First-principles data

Sc3Ti2N3O4 [Immm, orthorhombic] by DFT-LDA (remark: doubtful: it includes the strain energy of another functional's geometry) -> ΔEf -2.80 eV atom⁻¹
rhombohedral perovskite GaLaO3 by GGA-PBE -> ΔEf -2.64 eV atom⁻¹
In2S2Se [P-3m1, trigonal] by PBE+D3(BJ) -> ΔEf -0.35 eV atom⁻¹
Sc5BN6 [P3m1, trigonal] by GGA-PBEsol -> ΔEf -1.46 eV atom⁻¹
PdNi3 [R-3m, rhombohedral] by SCAN (remark: doubtful: it includes the strain energy of another functional's geometry) -> ΔEf 0.07 eV atom⁻¹
Pd3Cd3Sb2 [Pm] by GGA-PBE -> ΔEf -0.22 eV atom⁻¹
TiIrCoNi [Pmmm] by GGA-PBEsol -> ΔEf -0.52 eV atom⁻¹
LiHV2O6 [R3, rhombohedral] by GGA-PBE -> ΔEf -1.89 eV atom⁻¹